Compound & Symmetry & Theory & Formation energy [eV/atom] \\
\hline
tetragonal MgHf$_{4}$Zr$_{5}$ & P4/mmm & DFT (r2SCAN) & 0.05 \\
orthorhombic CaB$_{12}$C$_{2}$ & Imma & DFT (r2SCAN) & -0.28 \\
orthorhombic ZrTi$_{2}$S & Pnma & DFT (r2SCAN) & -0.95 \\
PbMnI4 & C2/m & r2SCAN+U+rVV10 & -0.77 \\
Ca3Ga2Bi4 & C2/c & r2SCAN+rVV10 & -0.59 \\
orthorhombic Tl$_{2}$Pa$_{2}$Se$_{5}$ & Cmce & r2SCAN+rVV10 & -1.26 \\
monoclinic Nb$_{2}$NiTe$_{2}$Se$_{4}$ & C2/m & r2SCAN+rVV10 & -0.63 \\
orthorhombic LiMgSbO$_{4}$ & Imma & DFT (r2SCAN) & -2.17 \\
tetragonal Sc$_{2}$RuAg$_{2}$ & I4/mmm & DFT (r2SCAN) & -0.45 \\
Ni2CoMn3(PO4)6 & P1 & r2SCAN+U & -2.10 \\
Sc2Hf4C3S3 & C2/c & DFT (r2SCAN) & -1.53 \\
cubic MnCo$_{10}$B$_{3}$ & Fm$\bar{3}$m & DFT (r2SCAN) & -0.08 \\